First-principles data

AgZn2GaO4 (space group I-42m) by DFT-r2SCAN -> formation energy per atom -1.44 eV atom⁻¹
orthorhombic Zr4CN (space group Imma, No. 74) by DFT-r2SCAN -> formation energy per atom -1.03 eV atom⁻¹